First-principles data

With PBEsol on r²SCAN+rVV10 geometries, we obtain for oxygen-deficient Al-doped rutile TiO₂ (2 Ti-site Al and 1 O vacancy in 16 f.u.) (lowest-energy configuration found, (001) film under +1% biaxial strain, space group Cm, ideal rutile axes with a ≤ b) (remark: not checked against measurements; the rutile cell can't hold a distortion that may lower it) a mean Born effective charge of Al along a of 3.91 e, a mean Born effective charge of Al along b of 3.91 e, a mean Born effective charge of Al along c of 3.49 e, a mean Born effective charge of Ti along a of 5.39 e, a mean Born effective charge of Ti along b of 5.39 e and a mean Born effective charge of Ti along c of 7.13 e. With PBEsol on r²SCAN+rVV10 geometries, we obtain for rutile TiO2 with 2 Al for Ti and 1 O vacancy in 8 formula units (lowest arrangement found, (100) film clamped to the lattice of RuO2, space group P1, the ideal rutile cell's axes) (remark: not checked against measurements; functionals give different space groups) a mean Born effective charge of Al along a of 3.49 e, a mean Born effective charge of Al along b of 3.50 e, a mean Born effective charge of Al along c of 3.50 e, a mean Born effective charge of Ti along a of 5.26 e, a mean Born effective charge of Ti along b of 5.28 e and a mean Born effective charge of Ti along c of 6.04 e.